Calculations on monoclinic PtPdSe₄ in #12 with r2SCAN+D3(BJ) yield an average volume per atom of 20.2 Å3/atom.

Calculations on tetragonal Zn₂STe in #115 with GGA-PBEsol yield an average volume per atom of 23.3 Å3/atom.

With vdW-DF-C09, we obtain for orthorhombic Ba₃CaS₄ in #65 an average volume per atom of 29.7 Å3/atom.

With HSE12s, we obtain for monoclinic Mg₂BeHgZn₂Te₆ in #5 a polycrystalline P-wave velocity of 3.683 km/s, a polycrystalline shear wave velocity of 1.958 km/s and an elastic Debye temperature θ_D of 209.2 K.

Calculations on orthorhombic TiMo₃B₄ in #25 with optB86b-vdW yield an E_f of -0.67 eV atom⁻¹.

Calculations on orthorhombic Ti₃GaAl₂ in #65 with r²SCAN yield a crystallographic density D_x of 4.673 g/cm^3, an avg. NN distance r_NN of 2.799 Å, a lattice parameter a of 3.962 Å, a unit-cell parameter b of 11.90 Å, a c of 4.027 Å and an average distance from the Ga site to its 12 nearest neighbors of 2.819 Å.

Calculations on hexagonal SiSn in #186 (under biaxial strain of -1% in the (0001) plane) with MACE-MPA-0 (machine-learned potential) (remark: without LO-TO splitting) yield a maximum zone-center phonon frequency (no LO-TO splitting) of 311 cm^-1.

With GGA-PBEsol, we obtain for orthorhombic Mo₃Mn₃Ir₃SiGe₂ in #44 (remark: doubtful) an average volume per atom of 13.5 Å3/atom.

With HSE06, we obtain for cubic TiPdZnAl in #216 an average volume per atom of 14.9 Å3/atom.

With HSE06, we obtain for tetragonal GeSi₂ in #119 a calculated energy band gap of 1.12 eV.

Calculations on trigonal Mg₂Al₂S₃Te₂ in #164 (under biaxial strain of -2.4% in the (0001) plane) with HSE06+D3 yield a lowest q = 0 optical phonon frequency ν_opt (minus sign if imaginary) of 30.01 cm^-1.

With r²SCAN, we obtain for AlGa3N2As2 in P3m1 a calculated energy band gap of 0.00 eV.

With GGA-PBEsol, we obtain for tetragonal CaZnSi in #129 a lowest q = 0 optical phonon frequency ν_opt (minus sign if imaginary) of 112.0 cm^-1, an ab-plane electron-phonon resistivity at room temperature of 35.66 μΩ cm, an electron-phonon interaction constant lambda of 0.255 and an electronic mean free path ℓ at room temperature of 8.922 nm.

Calculations on tetragonal FeRh₂Pb in #139 with PBEsol+DMFT yield a calculated energy band gap of 0.00 eV.

Calculations on Zr3TiTa4Si4 in I4mm with HSE06 yield an average volume per atom of 17.7 Å3/atom.

With rev-vdW-DF2, we obtain for BaAgSn in Imm2 (remark: doubtful: it includes the strain energy of another functional's geometry) an E_f of -0.57 eV atom⁻¹.